First-principles data

We ran r2SCAN+D3(BJ)-ATM on Bi substituting for Te (next to 1 Ag, 1 Al and 2 Cd) in AgCd2AlTe4 (space group Pmm2) (1 in 16) (remark: doubtful) and found that its electronic DOS in a window of about ±0.4 eV centered on the Fermi energy is 0.128 states/eV per atom.
We ran SCAN on Ba$_{3}$HfNb$_{2}$O$_{9}$ (space group No. 123) and found that its electronic DOS in a window of about ±0.4 eV centered on the Fermi energy is 0.177 states/eV per atom.